First-principles data

formula & space group & case & functional & remark & result \\
\hline
orthorhombic potassium platinum sulfide (K2PtS2) & No. 71 & biaxially strained by +3% in the (010) plane, cell otherwise fixed & PET-OMat-S (machine-learned potential) & - & ΔE vs. the undeformed cell 13.55 meV per atom; ⟨σ_∥⟩ (tension positive) 2.714 GPa \\
cubic aluminum nitride & No. 225 & +2.4% equibiaxial strain in (001) & MEAM (force field) & - & ΔE vs. the undeformed cell 14.25 meV per atom; ⟨σ_∥⟩ (tension positive) 10.34 GPa \\
orthorhombic scandium zinc rhodium oxide (ScZnRhO4) & No. 74 & biaxially strained by +1.5% in the (100) plane, cell otherwise fixed & DFT (PBEsol) & - & ΔE vs. the undeformed cell 5.707 meV per atom; ⟨σ_∥⟩ (tension positive) 5.287 GPa \\
chalcostibite copper antimony disulfide & - & [100] axis strained uniaxially by -1.5% & DFT (r2SCAN) & - & ΔE vs. the undeformed cell 1.523 meV per atom; uniaxial stress (tension positive) -1.563 GPa \\
In4AsP3 & Pm-3m & +1% uniaxial strain along [110] & GFN1-xTB (tight binding) & - & ΔE vs. the undeformed cell 0.348 meV per atom; uniaxial stress (tension positive) 0.654 GPa \\
cubic indium nitride & No. 216 & +1.6% equibiaxial strain in (001) & PET-OMat-S+D3(BJ) (machine-learned potential) & - & ΔE vs. the undeformed cell 3.423 meV per atom; ⟨σ_∥⟩ (tension positive) 2.171 GPa \\
rhombohedral InGaPAs & No. 160 & -3% equibiaxial strain in (0001) & MS-B86bl & - & ΔE vs. the undeformed cell 19.95 meV per atom; ⟨σ_∥⟩ (tension positive) -4.561 GPa \\
GeSi2 & I-4m2 & -2.4% uniaxial strain along [001] & GFN1-xTB (tight binding) & - & ΔE vs. the undeformed cell 3.214 meV per atom; uniaxial stress (tension positive) -1.825 GPa \\
orthorhombic magnesium zinc oxide (Mg3ZnO4) & No. 25 & biaxially strained by +3% in the (001) plane, cell otherwise fixed & rigid-ion Morse (force field) & - & ΔE vs. the undeformed cell 17.43 meV per atom; ⟨σ_∥⟩ (tension positive) 7.755 GPa \\
monoclinic tellurium disulfide & No. 5 & +4.5% shear deformation between [001] and [010] & PET-MAD-S 1.6+D3(BJ) (machine-learned potential) & doubtful: it relaxed to a cell whose proportions differ from the given one's by over 8% & ΔE vs. the undeformed cell 5.680 meV per atom; shear stress 1.501 GPa \\
hexagonal RbBrF2 & No. 194 & +1% equibiaxial strain in (0001) & AM05 & - & ΔE vs. the undeformed cell 0.336 meV per atom; ⟨σ_∥⟩ (tension positive) 0.197 GPa \\
monoclinic InGa2Al3As4Sb2 & No. 8 & [100] axis strained uniaxially by +1.5% & DFT (r2SCAN) & - & ΔE vs. the undeformed cell 1.713 meV per atom; uniaxial stress (tension positive) 1.421 GPa \\
KAgSe & P4/nmm & +1.8% shear strain between [001] and [110] & r²SCAN+D3(BJ) & - & ΔE vs. the undeformed cell 0.302 meV per atom; shear stress 0.212 GPa \\
IrSb3 & Im-3 & -1.6% biaxial strain in the (111) plane & SOGGA & - & ΔE vs. the undeformed cell 8.350 meV per atom; ⟨σ_∥⟩ (tension positive) -3.443 GPa \\
MgWS4 & P2/c & -4.5% biaxial strain in the (100) plane, other dimensions held & DFT (r2SCAN) & - & ΔE vs. the undeformed cell 49.52 meV per atom; ⟨σ_∥⟩ (tension positive) -9.500 GPa \\
trigonal rubidium silver rhodium hydride (Rb2AgRhH6) & No. 164 & -4.5% equibiaxial strain in (0001) & DFT (r2SCAN) & - & ΔE vs. the undeformed cell 10.84 meV per atom; ⟨σ_∥⟩ (tension positive) -2.624 GPa \\